First-principles data

Tb2Ge2O7 (#1), F_O center by the study of a defect in HSE06 (with r2SCAN+rVV10's lattice and size correction) (remark: 4f levels left out) => defect acceptor ionization energy EA − EV calculated with HSE06 3.35 eV, deepest defect level from the nearest band edge (HSE06) 2.34 eV, F donor level below the conduction band minimum (HSE06) 2.34 eV
Cs3TaS4 (#62), H_i center by the study of a defect in HSE06 (on r2SCAN+rVV10's structures) => defect acceptor ionization energy EA − EV calculated with HSE06 2.37 eV, deepest defect level from the nearest band edge (HSE06) 1.55 eV, HSE06 donor level of Hi below the conduction band minimum 1.55 eV
MoTe2 (P63/mmc), Br on Te's site by the study of a defect in HSE06 (with r2SCAN+rVV10's lattice and size correction) => defect acceptor ionization energy EA − EV calculated with HSE06 1.12 eV, deepest defect level from the nearest band edge (HSE06) 0.41 eV, Br donor level below the conduction band minimum (HSE06) 0.41 eV
ScSbTe3 (#62), Sn_Sc center by the study of a defect in HSE06 (with r2SCAN's lattice and size correction) => defect acceptor ionization energy EA − EV calculated with HSE06 0.53 eV, deepest defect level from the nearest band edge (HSE06) 0.53 eV, Sn donor level below the conduction band minimum (HSE06) 0.81 eV
β-NaGaO2, H_i center by the study of a defect in HSE06 (on r2SCAN+rVV10's structures) => defect acceptor ionization energy EA − EV calculated with HSE06 4.25 eV, deepest defect level from the nearest band edge (HSE06) 0.44 eV, HSE06 donor level of Hi below the conduction band minimum 0.44 eV
MoTeSe (#164), V_Se center by the study of a defect in HSE06 (with r2SCAN+rVV10's lattice and size correction) => defect acceptor ionization energy EA − EV calculated with HSE06 0.49 eV, depth of the deepest anion vacancy level from the nearest band edge (HSE06) 0.47 eV
CaHgMo2O8 (#14), H_i center by the study of a defect in HSE06 (with r2SCAN+rVV10's lattice and size correction) => defect acceptor ionization energy EA − EV calculated with HSE06 3.91 eV, deepest defect level from the nearest band edge (HSE06) 1.35 eV, HSE06 donor level of Hi below the conduction band minimum 1.35 eV, H⁺ interstitial formation energy at the valence band edge with respect to gas-phase H2 (HSE06 hybrid functional) -2.06 eV